CeHf3O8 (P-1) by HSE06 hybrid DFT → calculated direct band gap 3.94 eV
Ca3(BO3)P (P63/mmc) by HSE06 hybrid DFT → calculated direct band gap 3.31 eV
half-Heusler ZrIrAs by r2SCANh → calculated direct band gap 1.20 eV, calculated energy gap including spin-orbit interaction 1.00 eV, D_calc 10.45 g/cc, energy relative to competing phases -85 meV atom⁻¹
HgGa4P4Se (R3m) by HSE06+D3 → calculated direct band gap 1.85 eV, calculated energy gap including spin-orbit interaction 1.73 eV, D_calc 5.38 g/cc, energy relative to competing phases 25 meV atom⁻¹